Simulation summary

DFT (r2SCAN) gives Ho3RhO6(11-20) surface [No. 148] a surface energy of 1.76 J/m2.
r2SCAN+rVV10 gives SrCa3La2Sb2O12 [No. 1] a density of 5.56 g/cm³, an energy above competing phases of -15 meV/atom and a cohesive energy of 5.80 eV/atom.